r²SCAN+rVV10//rev-vdW-DF2 run on CHNH(ads) → CNH(ads) + H(ads) on the Mo(110) surface (remark: not checked against measurements) finished: ΔE_rxn (species adsorbed separately) = -0.10 eV
rev-vdW-DF2 run on breakdown of CH2C already adsorbed on ruthenium (10-15) into CH2* and adsorbed C (remark: not checked against measurements) finished: ΔE_rxn (species adsorbed separately) = 0.24 eV